Calculated properties

Task: estimate the DD-PBE0 on HSE06 geometries result for the complex formed by a C dopant on a N site and a B dopant on an Al site (CN–BAl) in AlN (charge 0, spin 1/2, about C1 symmetry, nucleus: Al with 3 N at 1.87 to 1.90 Å and 1 C at 2.00 Å, 2.0 Å from the atom with the most spin).
Answer: ²⁷Al C_Q 4.13 MHz and atomic spin population (Voronoi partitioning) 0.011 electrons

Task: estimate the PBEsol on HSE06 geometries result for Mo on Al's site in alpha-Al2O3 (space group R-3c) (charge +2, spin 1/2, about C1 symmetry, nucleus: Al with 6 O at 1.85 to 1.98 Å, 3.57 Å from the atom with the most spin).
Answer: ²⁷Al C_Q -1.59 MHz and atomic spin population (Voronoi partitioning) 0.004 electrons